Computed values

| Crystal | Space group | Case | Theory | V0 (PBEsol) [A^3/atom] | PBEsol formation enthalpy ΔHf at 0 K [eV per atom] |
|---|---|---|---|---|---|
| PdBa3O | Pnma, No. 62 | compare: mixture | DFT-PBEsol | 28.60 | -1.247 |
| GaHf11N12 | P-6m2 | compare: mixture | DFT-PBEsol | 11.79 | -1.735 |
| AgLi5O3 | C2/m, No. 12 | compare: mixture | DFT-PBEsol | 9.70 | -1.558 |